| Formula | Case | Theory | Remark | Reverse activation energy relative to the adsorbed products [eV] |
|---|---|---|---|---|
| hydroxylated α-quartz SiO2(10-10) with 7.6 vicinal silanols nm⁻² | etch step (*O)SiF3 + HF(g) + HF(g) → *OH + HF(g) + SiF4(g) (HF breaking the last Si-O back bond, with a second HF as the proton's relay; once the site has reacted with 2 HF), simulation box with 1.31 nm² in-plane area | HSE06-D3(BJ)//r2SCAN+rVV10 | r2SCAN+rVV10 missed its lab check on barriers; a higher saddle may lie on the way; the saddle covers only a later part of the step; the saddle covers only part of the step | 1.34 |